Crystal	Space group	Case	Method	Ionisation energy [eV]
ScFeCl6	R3	sheet, 1 layer	DFT (LDA)	7.43
(110)-oriented chalcopyrite MgSiN$_2$ surface	I$\bar{4}$2d	9.8 Å thick layer	HSE06@PBE	6.25
GaAs	-	(110)-oriented slab, with a thickness of about 8 Å	DFT-r2SCAN	5.27
(11$\bar{2}$0)-oriented BaZrS$_3$ surface	P3m1	6.7 Å thick layer	DFT-PBEsol	5.40
(11$\bar{2}$0)-oriented SnSi$_2$ surface	P$\bar{3}$m1	film thickness: 6.2 Å, termination: H	DFT-HSE06	5.27
(010)-oriented GeSi$_2$N$_4$ surface	P2$_1$/m	4.5 Å thick layer	HSE06@PBE	6.78
rhombohedral CrCl$_3$	R$\bar{3}$	atomically thin sheet, thickness of 2 layers	LAK	7.63
MgZn3O4	Amm2	(010) surface, 11.9 Å film	DFT-PBE	5.89